DFT results

Calculations on migration of the Mg interstitial in β-SiC (path: the lowest for long-range travel, charge +2) with HSE06 (remark: not checked against measurements) yield a lowest principal value of the saddle's elastic dipole less the ground state's orientation average (positive if it expands the crystal) of -11.5 eV, a middle principal value of the saddle's elastic dipole less the ground state's orientation average (positive if it expands the crystal) of 8.9 eV and a highest principal value of the saddle's elastic dipole less the ground state's orientation average (positive if it expands the crystal) of 8.9 eV.
With PBEsol, we obtain for migration of the Ag interstitial in o-HfO₂ [Pca2₁] (path: the lowest for long-range travel along one line, charge 0) (remark: a rival form or path lies close; the supercell may bias an open shell's anisotropy; not checked against measurements) a lowest principal value of the saddle's elastic dipole less the ground state's orientation average (positive if it expands the crystal) of -4.0 eV, a middle principal value of the saddle's elastic dipole less the ground state's orientation average (positive if it expands the crystal) of 6.7 eV and a highest principal value of the saddle's elastic dipole less the ground state's orientation average (positive if it expands the crystal) of 8.2 eV.